Calculated properties

As measured, GeO2 (rutile, P42/mnm) has a band gap of 4.68 eV.
Task: estimate the optB86b-vdW result for alpha-cristobalite GeO2 (space group P41212).
Answer: computed band gap E_g 3.5 eV

Task: estimate the rev-vdW-DF2 result for TaSe2 (space group R-3m) (-0.75% strain applied along the [11-20] axis).
Answer: DOS within ~0.2 eV of E_F 0.555 states/eV per atom and mean Fermi speed 4.875 10⁵ m/s

Task: estimate the WC result for rock-salt ScSe.
Answer: DOS within ~0.2 eV of E_F 0.630 states/eV per atom and mean Fermi speed 6.372 10⁵ m/s

Task: estimate the DFT-LDA result for Li2SiN2 (space group I4/mmm).
Answer: volume per atom 13 Å³/atom

Q: What does PET-OMat-S (machine-learned potential) give for RbZnSb (space group P-6m2)?
A: The frequency of the lowest Γ-point optical mode (negative values denote imaginary frequencies) is 57.54 cm⁻¹, the average lattice thermal conductivity at 300 K is 1.954 W/m-K, the in-plane (⊥ c) lattice thermal conductivity at 300 K is 2.512 W/m-K, the κ_L,c(300 K) is 0.837 W/m-K and the average lattice thermal conductivity of the isotopically pure crystal at 300 K is 1.990 W/m-K.

Measurements on B (amorphous) find a smallest direct gap of 1.38 eV (film, from spectral dependence of imaginary permittivity, optical constants).
Task: estimate the DFT-LDA result for α-B (under 10 GPa pressure).
Answer: computed min. direct gap 1.505 eV

Task: estimate the DFT (r2SCAN) result for CoPdAgIn (space group Pmmm) (lattice fixed to that of PtPdAgIn).
Answer: mean nearest-neighbor separation 2.817 angstrom and mean bond length between the Co site and its 12 nearest neighbours 2.869 angstrom

Q: What does DFT (PBEsol) give for VNi5 (space group P-62m)?
A: The frequency of the lowest Γ-point optical mode (negative values denote imaginary frequencies) is 162.5 cm⁻¹.